First-principles data

Crystal; Symmetry; Case; Method; Remark; Result
zinc oxide (ZnO); -; chlorine–gallium defect pair (Cl_O–Ga_Zn); hybrid DFT (HSE06); shallow levels aren't counted; only stable charge 2 e
silver selenide (Ag₂Se); P2₁2₁2₁, No. 19; (001) face, outermost layer Se, subsurface Ag; DFT (r2SCAN); -; tensile surface stress averaged over directions -0.3 N/m
Ba₂ScO₄; I4/mmm, No. 139; neutral scandium vacancy, Sc-rich regime; DFT (r2SCAN); -; defect formation energy 11.84 eV
AgZnPS₄; Pna2₁, No. 33; strontium on the silver site; r2SCAN with HSE06 band edges; -; "zero phonon line (hole capture at charge -1) 2.30 eV; relaxation energy (hole capture at charge -1) 0.69 eV; mean phonon energy (hole capture at charge -1) 23 meV; lower bound on the Huang Rhys factor (hole capture at charge -1) 29.9; classical barrier to nonradiative capture (hole capture at charge -1) 0.94 eV; emission peak if radiative (hole capture at charge -1) 1.61 eV"